First-principles data

CoCu2Pt(100) slab (I-4m2, #119), film thickness 3.7 Å by r2SCAN → D(E) averaged from about 0.2 eV below to about 0.2 eV above E_F 0.528 states/eV per atom, spin polarization around the Fermi energy -42.52 %, largest single-site spin moment (m_max) 2.204 Bohr magnetons
Ni4Cu3 (I4/mmm), (100) surface, 4.9 Å film by HSE06 → D(E) averaged from about 0.2 eV below to about 0.2 eV above E_F 0.328 states/eV per atom, spin polarization around the Fermi energy -5.32 %, largest single-site spin moment (m_max) 1.051 Bohr magnetons
B2BaIr2 (I4/mmm, #139) by PBEsol → D(E) averaged from about 0.2 eV below to about 0.2 eV above E_F 0.254 states/eV per atom
BaLaP2Pd2(11-20) slab (P-3m1, #164), film thickness 8.4 Å by PBEsol (remark: doubtful) → D(E) averaged from about 0.2 eV below to about 0.2 eV above E_F 0.671 states/eV per atom
CuInGa3 (P21/m), (100) surface, 11.9 Å film by LDA → D(E) averaged from about 0.2 eV below to about 0.2 eV above E_F 0.319 states/eV per atom
Y2Zn3Zr (P-3m1, #164) by r2SCAN → D(E) averaged from about 0.2 eV below to about 0.2 eV above E_F 0.877 states/eV per atom
Ni5Sc4Zr(110) slab (P4/mmm, #123), film thickness 6.6 Å by PBEsol → D(E) averaged from about 0.2 eV below to about 0.2 eV above E_F 0.716 states/eV per atom
Al6Co5Cu(010) slab (Cmmm, #65), film thickness 12.1 Å by r2SCAN (remark: doubtful: the run may have ended in a false, metastable or unconverged electronic or spin state) → D(E) averaged from about 0.2 eV below to about 0.2 eV above E_F 0.436 states/eV per atom, spin polarization around the Fermi energy 7.52 %, largest single-site spin moment (m_max) 1.042 Bohr magnetons